interstitial H near the interface of ZrO2/SiO2 on Si(001), 1.0 Å into the Si from interface 1, the upper (001) face of Si against SiO2, bonded to 2 Si at charge +1, bonded to 1 Zr at charge -1, Fermi level at the VBM of Si, against H2 molecules by HISS (remark: one site in one model; a lower state of another sort isn't counted; not checked against measurements) → formation energy (charge 0) 1.67 eV
ordered Hf₀.₅Zr₀.₅O₂ [Pc, monoclinic], Hᵢ–Sc_Hf complex, polar orthorhombic phase, Hf and Zr in alternate (001) planes, charge +1, C1 symmetry, local vibrational mode: the highest of 3, mainly a stretch of O-H by r²SCAN → share of the mode's kinetic energy (on the defect's H) 0.94, share of the mode's kinetic energy (on an O 0.98 Å from the defect's H) 0.06
*MoBr₄ → *MoBr₃ + *Br on Mo(110) predosed with nitrogen to 8.0 atoms nm⁻², 1.12 nm² cell by harmonic transition-state theory on rev-vdW-DF2 (remark: this method missed its lab check on clean surfaces' barriers; the saddle has no imaginary mode on a rigid slab; the layer rearranges into a higher form than its reference, and a lower one may exist) → log10 of the reaction probability per collision from the gas (300 °C, if the layer doesn't block it) 0.0
Si [Fd3̄m, cubic], interstitial Na at the extrinsic stacking fault on (111), charge +1, relative to its lowest site in the bulk by HSE06 on r2SCAN geometries (VASP) (remark: not checked against measurements) → site energy (0.4 Å from the fault's middle, beside 4 Si) -0.018 eV, site energy (3.1 Å from the fault's middle, beside 6 Si) -0.709 eV